Computed values

1. InGaAs₂ [No. 156]: PET-OMat-S+D3(BJ) (machine-learned potential) Hill shear modulus 29.43 GPa, modulus of elasticity (Hill average) 76.01 GPa, elastic stiffness constant C11 101.5 GPa, elastic stiffness constant C12 47.23 GPa, elastic stiffness constant C13 30.09 GPa, elastic stiffness constant C33 128.8 GPa